Computed values

At the ωB97M-V without VV10//ωB97X-D3(BJ) level, gaseous PCl2(OEt) (name: dichloro(ethoxy)phosphine) (remark: not checked against measurements) shows a static isotropic electronic polarizability α_iso of 12.5 Å³.
According to LAK + Boltzmann transport, Cl adatom on fcc Ir(110), one per surface cell (surface cell area 125 Å²) (remark: the same calculation in r2SCAN missed its lab check) has a diffusivity of surface scattering, 1 - p (0 if perfectly specular) of 0.570, a (ρ_film − ρ0)·t/2 for a thick film with two identical surfaces, averaged over current directions of 4.04 μΩ cm nm, a surface-scattering contribution to the resistivity–thickness product per surface, thick-film limit, current along [1-10] of 2.95 μΩ cm nm, a surface-scattering contribution to the resistivity–thickness product per surface, thick-film limit, current along [001] of 5.13 μΩ cm nm, a diffuse electron scattering cross section per defect of 10.9 Å² and a Δ(ρt)/nd with nd in nm⁻² (clean surface as reference) of 0.77 μΩ cm nm.
At the HSE06 ΔSCF on r2SCAN geometries level, a Ga atom (with a share of the trapped electrons; neighbours O at 1.88, 1.89 and 1.90 Å; nearest metal Ga at 2.60 Å; 1.56 Å from the defect) at an O vacancy (charge 0; the missing O was bonded to 2 Ga and 1 Zn; nearest metals Ga at 1.6 Å, Ga at 1.6 Å, Zn at 2.0 Å, Zn at 3.8 Å and In at 3.8 Å) in amorphous InGaZnO4 (remark: not checked against measurements; a learned potential made the glass) shows a Ga 2p core-level shift (CLS) from the mean Ga binding energy in the pristine film of 0.10 eV.
According to r2SCAN+rVV10, a 180° domain wall on the (100) plane of Pca2_1 Hf0.5Zr0.5O2 (with the tetragonal pattern reversed and the polar layers in register, cations ordered in planes that alternate along c, at -3% biaxial strain across the polar axis) (remark: not checked against measurements) has a DW energy of 103.4 mJ/m², a domain-wall propagation barrier for one step of the whole wall, O crossing the cation plane of 59.3 mJ/m², a ΔP across the domain wall (oxygen crossing the cation plane) of 130.0 μC/cm² and an expansion perpendicular to the domain wall of -6 pm.
At the rev-vdW-DF2//r2SCAN+rVV10 level, (1-ethyl-1,4-cyclohexadiene)(ethylbenzene)ruthenium adsorbed on a-TiO2 slab with 4.1 surface OH per nm² (lateral cell area: 1.46 nm²) (remark: not checked against measurements; crowded by its periodic images; one patch of a glass that a learned potential made) shows a molecular adsorption energy, E(surface + molecule) − E(surface) − E(molecule) of -1.23 eV.
At the DD-r2SCAN level, Ir_i in monoclinic HfO2 (most stable configuration of each charge state) (remark: the supercell may bias an open shell's anisotropy; not checked against measurements) shows a minimum eigenvalue of the elastic dipole tensor P(q = +2), electron chemical potential at the VBM (positive for a defect that expands the host) of 4.2 eV, a middle principal elastic dipole moment at charge +2, Fermi level at VBM (sign convention: positive expands the crystal) of 14.9 eV and a largest eigenvalue of the defect force-dipole tensor at charge +2, with the Fermi level at the valence band edge (positive when the defect expands the lattice) of 19.7 eV.
According to RPBE, HBr(ads) on clean Co(0001) (non-dissociative adsorption, θ = 1.19 nm⁻²) (remark: the same calculation in r2SCAN+rVV10 missed its lab check; at best metastable, as a reacted form is lower in r2SCAN+rVV10) has an adsorbate binding energy Eb (more negative = stronger binding) of -0.03 eV.
According to ωB97X-D3(BJ), gaseous WCl5 (name: tungsten pentachloride) has a zero-point vibrational energy of 0.182 eV, a lowest harmonic vibrational wavenumber of 49 cm^-1 and a highest harmonic vibrational frequency of 441 cm^-1.